DFT results

Task: estimate the r2SCAN+rVV10 result for trigonal PtSe<sub>2</sub>(0001) on 4H SiC(0001)A.
Answer: shortest distance across 1.90 Å and interface dipole -1.07 eV

Q: What does r2SCAN+rVV10 give for cubic TiTc(100) on monoclinic B<sub>4</sub>C(010)?
A: The shortest distance across is 2.07 Å and the interface dipole is -0.52 eV.

Task: estimate the r2SCAN+rVV10 result for monoclinic NbSe<sub>3</sub>(001) on rhombohedral InSe(0001).
Answer: shortest distance across 3.46 Å and interface dipole 0.07 eV

Q: What does r2SCAN+rVV10 give for tetragonal Nb<sub>4</sub>O<sub>5</sub>(201) on hexagonal CuS(0001)?
A: The shortest distance across is 2.30 Å and the contact potential is -1.75 eV.